GFN1-xTB (tight binding) gives trigonal SnGe7Si4 in P3m1 an isotropic shear modulus μ (Hill approximation) of 26.24 GPa, a polycrystalline Young's modulus (Hill) of 70.18 GPa, an elastic constant C11 of 104.7 GPa, an elastic constant C12 of 57.74 GPa, an elastic constant C13 of 46.44 GPa and an elastic constant C33 of 137.3 GPa. PBE gives cubic ordered Mg0.25Zn0.75Se in Pm-3m an isotropic shear modulus μ (Hill approximation) of 34.00 GPa, a polycrystalline Young's modulus (Hill) of 87.31 GPa, a highest zone-center phonon frequency of the computed cell of 225.6 cm-1, a Poisson's ratio from the Hill-averaged bulk and shear moduli of 0.284, a speed of sound (longitudinal, polycrystalline) of 4.472 km/s and an isotropic aggregate V_S of 2.457 km/s. PET-OMat-S (machine-learned potential) gives tetragonal ordered Al0.5Ga0.5Sb in P-4m2 an isotropic shear modulus μ (Hill approximation) of 29.87 GPa, a polycrystalline Young's modulus (Hill) of 74.24 GPa, a mixing energy relative to GaSb and AlSb in the F-43m structure of 1.930 meV/atom, a Poisson's ratio from the Hill-averaged bulk and shear moduli of 0.243, a speed of sound (longitudinal, polycrystalline) of 4.332 km/s and an isotropic aggregate V_S of 2.525 km/s. GFN1-xTB (tight binding) gives monoclinic In3P2As in Pm an isotropic shear modulus μ (Hill approximation) of 20.42 GPa and a polycrystalline Young's modulus (Hill) of 55.25 GPa. MACE-MPA-0 (machine-learned potential) predicts that PtPdSi2 in Pmn21 has an isotropic shear modulus μ (Hill approximation) of 64.79 GPa and a polycrystalline Young's modulus (Hill) of 171.9 GPa. EAM (force field) predicts that trigonal Cu3Co4 in P3m1 has an isotropic shear modulus μ (Hill approximation) of 59.94 GPa, a polycrystalline Young's modulus (Hill) of 158.5 GPa, an elastic constant C11 of 238.6 GPa, an elastic constant C12 of 127.6 GPa, an elastic constant C13 of 81.50 GPa and an elastic constant C33 of 279.6 GPa. PET-MAD-S 1.6 (machine-learned potential) gives TaV2B6 in R-3m an isotropic shear modulus μ (Hill approximation) of 228.0 GPa, a polycrystalline Young's modulus (Hill) of 520.2 GPa, a highest zone-center phonon frequency of the computed cell of 896.8 cm-1, a mixing energy relative to VB2 and TaB2 in the P6/mmm structure of 7.308 meV/atom, a Poisson's ratio from the Hill-averaged bulk and shear moduli of 0.141 and a speed of sound (longitudinal, polycrystalline) of 8.364 km/s. MACE-MPA-0 (machine-learned potential) predicts that rhombohedral BiNbLi2O6 in R-3 has an isotropic shear modulus μ (Hill approximation) of 68.13 GPa, a polycrystalline Young's modulus (Hill) of 171.6 GPa, an elastic constant C11 of 208.9 GPa, an elastic constant C12 of 65.15 GPa, an elastic constant C13 of 82.05 GPa and an elastic constant C33 of 192.0 GPa. SevenNet-0 (machine-learned potential) gives orthorhombic In3NPAs in Imm2 an isotropic shear modulus μ (Hill approximation) of 18.19 GPa, a polycrystalline Young's modulus (Hill) of 49.59 GPa, a Poisson's ratio from the Hill-averaged bulk and shear moduli of 0.363, a calculated Vickers hardness (empirical relation) of 2.746 GPa, a speed of sound (longitudinal, polycrystalline) of 3.941 km/s and an isotropic aggregate V_S of 1.825 km/s. MACE-MPA-0 (machine-learned potential) gives orthorhombic Pd5PtSi3 in Amm2 an isotropic shear modulus μ (Hill approximation) of 50.73 GPa, a polycrystalline Young's modulus (Hill) of 139.3 GPa, a Poisson's ratio from the Hill-averaged bulk and shear moduli of 0.373, a speed of sound (longitudinal, polycrystalline) of 4.938 km/s, an isotropic aggregate V_S of 2.221 km/s and an elastic Debye temperature θ_D of 305.4 K. PET-OMAD-S (machine-learned potential) gives hexagonal ordered Mg0.5Zn0.5Se in P6_3mc an isotropic shear modulus μ (Hill approximation) of 18.22 GPa, a polycrystalline Young's modulus (Hill) of 49.04 GPa, an elastic constant C11 of 79.26 GPa, an elastic constant C12 of 43.09 GPa, an elastic constant C13 of 34.74 GPa and an elastic constant C33 of 92.76 GPa. PET-OMat-S (machine-learned potential) gives monoclinic Al2Ga2Sr in C2/m an isotropic shear modulus μ (Hill approximation) of 24.68 GPa and a polycrystalline Young's modulus (Hill) of 63.85 GPa. PET-OMat-S (machine-learned potential) predicts that TaNbN2 in Cmc21 has an isotropic shear modulus μ (Hill approximation) of 221.2 GPa, a polycrystalline Young's modulus (Hill) of 543.1 GPa, a Poisson's ratio from the Hill-averaged bulk and shear moduli of 0.228, a speed of sound (longitudinal, polycrystalline) of 7.431 km/s, an isotropic aggregate V_S of 4.413 km/s and an elastic Debye temperature θ_D of 653.6 K. MACE-MPA-0 (machine-learned potential) predicts that rhombohedral AlScY2O6 in R3 has an isotropic shear modulus μ (Hill approximation) of 77.95 GPa, a polycrystalline Young's modulus (Hill) of 196.7 GPa, an elastic constant C11 of 304.3 GPa, an elastic constant C12 of 137.6 GPa, an elastic constant C13 of 75.21 GPa and an elastic constant C33 of 154.6 GPa. PET-MAD-S 1.6 (machine-learned potential) gives monoclinic ordered Ga0.25Al0.75P0.25Sb0.5As0.25 in Pm an isotropic shear modulus μ (Hill approximation) of 33.42 GPa, a polycrystalline Young's modulus (Hill) of 84.80 GPa, a highest zone-center phonon frequency of the computed cell of 398.2 cm-1 and a mixing energy relative to GaAl3PSb3 and GaAl3PAs3 in the Amm2 structure of 19.46 meV/atom. PET-OMAD-S (machine-learned potential) predicts that monoclinic Hf6C5 in C2/m has an isotropic shear modulus μ (Hill approximation) of 142.0 GPa, a polycrystalline Young's modulus (Hill) of 343.8 GPa, a Poisson's ratio from the Hill-averaged bulk and shear moduli of 0.210, a speed of sound (longitudinal, polycrystalline) of 5.519 km/s, an isotropic aggregate V_S of 3.343 km/s and an elastic Debye temperature θ_D of 462.7 K.